Calculated properties

interstitial H near the interface between nitrided SiO2 and the (11-20) face of 4H-SiC, 3.7 Å into the 4H-SiC from interface 1, bonded to 1 C + 1 Si at charge +1, bonded to 3 Si at charge -1; DFT (r2SCAN) (remark: one site in one model; shallow levels aren't counted); stable charge with the Fermi level at the VBM of 4H-SiC 1 e; stable charge with the Fermi level at the CBM of 4H-SiC -1 e
vacant C site near the interface of Al2O3 on 4H-SiC(0001), 5.9 Å into the 4H-SiC from interface 2, the C face, (000-1), of 4H-SiC against Al2O3, at a site bonded to 4 Si; hybrid DFT (HSE06) (remark: one site in one model; shallow levels aren't counted); stable charge with the Fermi level at the VBM of 4H-SiC 2 e; stable charge with the Fermi level at the CBM of 4H-SiC -2 e